Calculated properties

Cp adsorbed on Ir(111)
functional: rev-vdW-DF2
shortest bond from adsorbate C to surface Ir: 2.13 Å
longest C-C bond length within the adsorbate: 1.50 Å